DFT results

H_i near the interfaces of the ZrO₂/SiO₂/Si(001) stack, 2.1 Å into the amorphous SiO2 from interface 2, the first interface of SiO2 with ZrO2, bonded to 1 O at charge +1, bonded to 1 Zr at charge -1, Fermi level at the VBM of Si, against H2 molecules | HSE06 (remark: one site in one model; not checked against measurements) | formation energy of the defect with charge q = +1 0.07 eV | formation energy of the defect with charge q = -1 0.77 eV
SiH₃SiHSiH₃* on Si-terminated C54-TiSi₂(111) with 3.7 preadsorbed N(CH₃)₂* per nm², 1.36 nm² cell | r2SCAN+rVV10//rev-vdW-DF2 (remark: the same calculation in rev-vdW-DF2 missed its lab check on clean surfaces; the surface itself rearranges; the layer rearranges into a higher form than its reference, and a lower one may exist) | formation energy relative to SiH₄(g) and H₂(g) 0.28 eV | ΔE_ads relative to the clean surface (positive = weaker adsorption) 0.95 eV
interstitial H near the interface of Al2O3 on Al0.25Ga0.75N(0001), 4.6 Å into the amorphous Al2O3 from interface 2, the N face, (000-1), of Al0.25Ga0.75N against Al2O3, bonded to 1 O at charge +1, bonded to 1 Al at charge -1, Fermi level at the VBM of Al0.25Ga0.75N, against H2 molecules | HSE06 (remark: one site in one model; not checked against measurements) | formation energy of the defect with charge q = 0 2.47 eV | formation energy of the defect with charge q = -1 3.91 eV
interstitial O near the interface of amorphous HfO2 on amorphous SiO2, 1.0 Å into the amorphous HfO2 from interface 2, bonded to 2 Hf + 1 O at charge +2, bonded to 2 Hf + 1 Si at charge -2, Fermi level at the VBM of amorphous HfO2, against O2 molecules | HSE06 (remark: one site in one model; not checked against measurements) | formation energy of the defect with charge q = +2 -1.61 eV | formation energy of the defect with charge q = +1 0.02 eV
Ge on Si's site near the interface of pseudomorphic Si0.5Ge0.5 on Si(001), 0.7 Å into the Si from interface 1, at a site bonded to 1 Ge + 3 Si, Fermi level at the VBM of Si0.5Ge0.5, against Ge and Si | HSE06 (remark: one site in one model; not checked against measurements) | formation energy of the defect with charge q = 0 0.04 eV
an Al vacancy near the interface of SiO2 on the polar faces of Al0.25Ga0.75N, 3.1 Å into the Al0.25Ga0.75N from interface 1, the metal face, (0001), of Al0.25Ga0.75N against SiO2, at a site bonded to 4 N, Fermi level at the VBM of Al0.25Ga0.75N, against fcc Al | HSE06 (remark: one site in one model; the defect moves or rebonds away from this site; not converged with the cell's size; a hybrid's energy for a metal is a doubtful reference; not checked against measurements) | formation energy of the defect with charge q = +3 6.40 eV
COOH on EtCp-precovered Ir(111) (1.2 EtCp/nm²), 1.61 nm² cell | rev-vdW-DF2 (remark: this method missed its lab check on clean surfaces) | reaction energy to form it from the gases H₂O, CH₄ and H₂ 0.94 eV
O at an interstitial site near the interface between (0001)-oriented 4H-SiC and its Al₂O₃ overlayer, 0.4 Å into the amorphous Al2O3 from interface 2, the C face, (000-1), of 4H-SiC against Al2O3, bonded to 1 C + 2 Si at charge +2, bonded to 1 Al + 1 C at charge -2, Fermi level at the VBM of 4H-SiC, against O2 molecules | r2SCAN (remark: one site in one model; its depth differs with its charge; not checked against measurements) | formation energy of the defect with charge q = +2 -1.72 eV
CCCC/ScSi(010) (Sc/Si-terminated, axis convention c < a < b) | rev-vdW-DF2 (remark: this method missed its lab check) | formation energy relative to CH₄(g) and H₂(g) 6.75 eV
COOH on Rh(111) in the presence of preadsorbed acac (1.3 ligands/nm²), 1.57 nm² cell, acac: acetylacetonate | r2SCAN+rVV10//rev-vdW-DF2 (remark: the same calculation in rev-vdW-DF2 missed its lab check on clean surfaces; the slab's lower magnetic state isn't used) | reaction energy to form it from the gases H₂O, CH₄ and H₂ 0.99 eV
CH₂ on Mo(110) in the presence of preadsorbed acac (2.3 ligands/nm²), 1.75 nm² cell, acac: acetylacetonate | rev-vdW-DF2 (remark: this method missed its lab check on clean surfaces; the layer rearranges into a lower form than its reference) | formation energy relative to CH₄(g) and H₂(g) 0.45 eV
Si-terminated NbSi₂(101̄2) with 13.7 Si per nm² preadsorbed plus adsorbed atomic O, 1.53 nm² cell | RPBE//rev-vdW-DF2 (remark: the same calculation in rev-vdW-DF2 missed its lab check on clean surfaces; the layer has a lower arrangement that the search missed) | formation energy relative to H₂O(g) and H₂(g) -0.94 eV
CoCl adsorbed on Co/Si-terminated CoSi(100) precovered with 15.4 H per nm², 1.17 nm² cell | rev-vdW-DF2 (remark: this method missed its lab check on clean surfaces; the program warned about an electronic state) | formation energy referenced to solid Co and gas-phase HCl and H₂ -0.53 eV | ΔE_ads relative to the clean surface (positive = weaker adsorption) 0.30 eV
atomic H adsorbed on Al/Ni-terminated NiAl(110) precovered with 4.3 N(CH₃)₂ per nm², 0.94 nm² cell | RPBE//rev-vdW-DF2 (remark: the same calculation in rev-vdW-DF2 missed its lab check on clean surfaces) | formation energy E_f with respect to gaseous H₂ -0.27 eV | ΔE_ads relative to the clean surface (positive = weaker adsorption) -0.09 eV
C₂H₅ adsorbed on Ru(0001) precovered with 1.3 dmpd per nm², 1.59 nm² cell, dmpd: 2,4-dimethylpentadienyl | rev-vdW-DF2 (remark: this method missed its lab check on clean surfaces) | formation energy relative to CH₄(g) and H₂(g) 0.91 eV
O_i point defect near the interface of a-HfO₂ on a-InGaZnO₄, 3.2 Å into the amorphous HfO2 from interface 2, bonded to 1 Hf + 1 O at charge +2, bonded to 1 Ga + 2 In + 1 Zn at charge -2, Fermi level at the VBM of amorphous InGaZnO4, against O2 molecules | HISS (remark: one site in one model; not converged with the cell's size; its depth differs with its charge; not checked against measurements) | formation energy of the defect with charge q = +2 -2.41 eV
substitutional F on the O site in amorphous Ga-Zn-O (Ga:Zn = 1:1), at an O site originally bonded to Ga at 1.85 Å, Ga at 1.89 Å, Zn at 1.97 Å, Fermi level at the conduction band minimum, against ½F2 and ½O2 | HISS (remark: a learned potential made the glass; not checked against measurements; one site in one model; includes a lasting rearrangement of the glass) | formation energy at charge -1 -0.10 eV
an O vacancy near the interface of amorphous HfO2 on monolayer WS2, 3.0 Å into the amorphous HfO2 from interface 2, at a site bonded to 4 Hf, Fermi level at the VBM of monolayer WS2, against O2 molecules | HSE06+D3(BJ) (remark: one site in one model; not checked against measurements) | formation energy of the defect with charge q = +1 4.14 eV | formation energy of the defect with charge q = 0 6.51 eV
an O vacancy near the interface of Hf0.5Zr0.5O2/SiO2 on Si(001), 2.7 Å into the amorphous Hf0.5Zr0.5O2 from interface 2, the first interface of SiO2 with Hf0.5Zr0.5O2, at a site bonded to 1 Hf + 2 Zr, Fermi level at the VBM of Si, against O2 molecules | HISS (remark: one site in one model; includes a wider rearrangement of the stack; not converged with the cell's size; a lower structure may be missing; not checked against measurements) | formation energy of the defect with charge q = +2 4.80 eV
a Si vacancy near the interface of SiO2 on the polar faces of 4H-SiC (model 3), 5.8 Å into the 4H-SiC from interface 1, the Si face, (0001), of 4H-SiC against SiO2, at a site bonded to 4 C, Fermi level at the VBM of 4H-SiC, against Si | HSE06 (remark: one site in one model; not checked against measurements) | formation energy of the defect with charge q = -1 9.49 eV | formation energy of the defect with charge q = -2 11.99 eV | formation energy of the defect with charge q = -3 14.89 eV | formation energy of the defect with charge q = -4 18.37 eV
O_i point defect near the interface of a-Al₂O₃ on a-InGa₃Zn₂O₈, 3.6 Å into the amorphous Al2O3 from interface 1, bonded to 1 Al + 1 O at charge +1, bonded to 4 Al at charge -2, Fermi level at the VBM of amorphous InGa3Zn2O8, against O2 molecules | r2SCAN (remark: one site in one model; not checked against measurements) | formation energy of the defect with charge q = +1 0.95 eV | formation energy of the defect with charge q = 0 1.04 eV | formation energy of the defect with charge q = -1 2.16 eV | formation energy of the defect with charge q = -2 3.59 eV
fluorine substituting for oxygen in amorphous InGaZnO₄, at an O site originally bonded to Zn at 1.96 Å, In at 2.03 Å, In at 2.08 Å, Fermi level at the conduction band minimum, against ½F2 and ½O2 | HISS (remark: a learned potential made the glass; not checked against measurements; one site in one model) | formation energy at charge +1 -0.51 eV
interstitial O in a non-crystalline In-Ga-Zn mixed oxide (In:Ga:Zn = 3:1:2 by moles of metal), at a site where it rests at charge 0 as a peroxide ion, with O bonded to Zn at 1.99 Å, In at 2.29 Å, In at 2.36 Å, and O bonded to In at 2.15 Å, In at 2.48 Å, Fermi level at the conduction band minimum, against ½O2 | r2SCAN (remark: a learned potential made the glass; not checked against measurements, and a related check on crystals missed; a single hole may be bound too weakly; one site in one model) | formation energy at charge -1 0.32 eV
SiH3SiHSiH3 adsorbed on Ni/Si-terminated NiSi(111) precovered with 1.3 iPr-amd per nm², 1.54 nm² cell, iPr-amd: N,N'-diisopropylacetamidinate | RPBE//rev-vdW-DF2 (remark: the same calculation in rev-vdW-DF2 missed its lab check on clean surfaces; an adsorbed state may be short-lived) | formation energy relative to SiH₄(g) and H₂(g) 0.83 eV
atomic O adsorbate on Si-terminated tetragonal WSi₂(112) with a preadsorbed O density of 12.9 per nm², 1.24 nm² cell | r2SCAN+rVV10//rev-vdW-DF2 (remark: the same calculation in rev-vdW-DF2 missed its lab check on clean surfaces; the surface itself rearranges; the layer rearranges into a higher form than its reference, and a lower one may exist; may include a further rebuilding of the surface) | formation energy relative to H₂O(g) and H₂(g) -1.19 eV | ΔE_ads relative to the clean surface (positive = weaker adsorption) -0.12 eV
an O vacancy holding one H in amorphous In-Y oxide (In:Y = 5:1), mean over sites, Fermi level at the conduction band minimum, against ½O2 and ½H2 | r2SCAN (remark: a learned potential made the glass; not checked against measurements; some of its traps are shallow in r2SCAN, and may ionise in a larger cell) | formation energy at charge -1 5.03 eV
CCHCHCHO on the (111) surface of platinum | rev-vdW-DF2 (remark: this method missed its lab check) | reaction energy to form it from the gases CH₄, H₂O and H₂ 4.71 eV
Si-site vacancy close to the SiO₂/Si₀.₇₅Ge₀.₂₅(001) interface with relaxed Si₀.₇₅Ge₀.₂₅, 3.8 Å into the Si0.75Ge0.25 from interface 1, at a site bonded to 1 Ge + 3 Si, Fermi level at the VBM of Si0.75Ge0.25, against Si | HISS (remark: one site in one model; includes a wider rearrangement of the stack; the carrier is trapped on other atoms nearby; its rebonding leaves an atom further out short of a bond; the defect moves or rebonds away from this site; not checked against measurements) | formation energy of the defect with charge q = -2 5.40 eV
vacant As site close to the coherent, pseudomorphic In₀.₅Ga₀.₅P/GaAs(001) interface, 2.1 Å into the GaAs from interface 1, at a site bonded to 4 Ga, Fermi level at the VBM of GaAs, against grey As | HSE06 (remark: one site in one model; includes a wider rearrangement of the stack; not checked against measurements) | formation energy of the defect with charge q = -2 5.75 eV
CF₃C(O)CHC(CF)O adsorbed on the Al/Cu-terminated (101) surface of θ-CuAl₂ | rev-vdW-DF2 (remark: this method missed its lab check) | formation energy relative to H₂O(g), CH₄(g), HF(g) and H₂(g) 7.18 eV